Within rev-vdW-DF2, solid Bi(iPr)3 (molecular crystal, space group Pc, 2 formula units per primitive cell) is found to have a Bi-C bond length (avg.) of 2.324 Å, a minimum intermolecular H–H distance of 2.23 Å, a shortest intermolecular d(C···H) of 2.92 Å, a minimum intermolecular C–C distance of 3.58 Å and a shortest intermolecular d(Bi···C) of 3.92 Å.